{"compound": "trigonal RaSr2S3 (radium strontium sulfide)", "space_group": "P-3m1", "system": "(10-10) slab, 11.3 Å film", "method": "r2SCAN meta-GGA", "E_vac − E_VBM [eV]": 3.44}